When the ligand transfer F* + Si(CH3)4 → CH3* + SiF(CH3)3, which hands CH3 to a top Hf atom (originally bonded to 5 F and 1 O) on amorphous HfO<sub>2</sub> with 6.7 F/nm² (cell area 1.19 nm²) is calculated with r2SCAN+rVV10 (remark: one patch of a glass that a learned potential made; the surface is metastable, as it has a lower form), the length of the newly formed C-Hf bond in the product is 2.19 Å.
We ran r2SCAN+rVV10 on the ligand transfer F* + Al(CH3)3 → CH3* + AlF(CH3)2, which hands CH3 to the added Hf atom (originally bonded to 6 F) on HfF<sub>4</sub>(100) slab with one more HfF<sub>4</sub> unit (cell area 1.52 nm²) and found that its length of the newly formed C-Hf bond in the product is 2.16 Å.